First-principles data

CuPd2In [Fm-3m] by DFT (LDA) -> DOS within ~0.2 eV of E_F 0.394 states/eV per atom, Fermi velocity averaged over the Fermi surface 8.168 10⁵ m/s
Ti-Mo compound Ti5Mo [P4/mmm] by LDA (VWN) -> DOS within ~0.2 eV of E_F 1.990 states/eV per atom
Be5Pd [F-43m] by OFR2 -> DOS within ~0.2 eV of E_F 0.147 states/eV per atom
CaAg2In [Fm-3m], at 6 GPa by N12-SX -> DOS within ~0.2 eV of E_F 0.326 states/eV per atom, Fermi velocity averaged over the Fermi surface 9.908 10⁵ m/s
Ta2GaC MAX phase [P63/mmc] by HISS+SOC -> DOS within ~0.2 eV of E_F 0.321 states/eV per atom
GeSb [Fm-3m] by SCAN+rVV10 -> DOS within ~0.2 eV of E_F 0.477 states/eV per atom
PbGeTe4 [I422], +1% biaxial (001) strain at constant perpendicular cell length by DFT (r2SCAN) -> DOS within ~0.2 eV of E_F 0.118 states/eV per atom, E_strained − E_unstrained 2.138 meV/atom, average in-plane stress (tensile positive) 1.089 GPa
Cu3O [P-31m], at 6 GPa by vdW-DF-C09 -> DOS within ~0.2 eV of E_F 0.224 states/eV per atom
strontium silicide SrSi [R-3m], in the unit cell of SrAl by DFT (r2SCAN) -> DOS within ~0.2 eV of E_F 0.574 states/eV per atom, Fermi velocity averaged over the Fermi surface 5.767 10⁵ m/s, directionally averaged bare plasma frequency 4.591 eV, Drude plasma frequency for light polarized in the basal plane 5.537 eV, ρ_0λ averaged over transport directions 16.18 10⁻¹⁶ Ω m², (ρλ)_ab 11.31 10⁻¹⁶ Ω m²
HfPtSe3Te [P3m1], +0.75% equibiaxial strain in (0001) by LDA (VWN) -> DOS within ~0.2 eV of E_F 0.159 states/eV per atom
Hf-Au compound HfAu3 [I4/mmm] by DFT (PBEsol) -> DOS within ~0.2 eV of E_F 0.471 states/eV per atom, Fermi velocity averaged over the Fermi surface 6.132 10⁵ m/s, modulus of rigidity (Hill average) 46.71 GPa, Young's modulus (Voigt–Reuss–Hill average) 128.8 GPa, C11 222.9 GPa, C12 140.0 GPa
lutetium titanium germanide LuTiGe4 [Amm2] by rev-vdW-DF2 -> DOS within ~0.2 eV of E_F 0.349 states/eV per atom